Computed values

Ga3InSb3As (space group R3m), uniaxial strain ∥ [11-20]: -3%
functional: DFT (r2SCAN)
volume: 28 Å³/atom

α-HgNa
functional: DFT (r2SCAN)
density of states within about 0.2 eV of the Fermi level: 0.354 states/eV per atom